Calculated properties

We ran PBEsol on Zr3O2 in R-3c, No. 167 and found that its formation energy is -2.26 eV per atom.
When Rh3Si in I4/mcm is calculated with PBEsol, the formation energy is -0.54 eV per atom.
We ran r2SCAN+rVV10 on ZrNiIr in Imma, No. 74 (remark: doubtful: it includes the strain energy of another functional's geometry) and found that its formation energy is -0.68 eV per atom.
We ran MS-B86bl on LaPdGa in P-62m, No. 189 (remark: doubtful: it includes the strain energy of another functional's geometry) and found that its formation energy is -0.87 eV per atom.
When Ru2CoAl2 in I4/mmm, No. 139 is calculated with HSE06 (remark: doubtful: it includes the strain energy of another functional's geometry), the formation energy is -0.52 eV per atom.
When Cs4Te3Se3 in P1, No. 1 is calculated with WC (remark: doubtful: it includes the strain energy of another functional's geometry), the formation energy is -0.82 eV per atom.
We ran r2SCAN+D3(BJ)-ATM on Mg2Zn3S5 in C2, No. 5 and found that its formation energy is -1.29 eV per atom.
When MgZr3Ir2NiAlGa in Pm, No. 6 is calculated with LDA (remark: doubtful: it includes the strain energy of another functional's geometry), the formation energy is -0.72 eV per atom.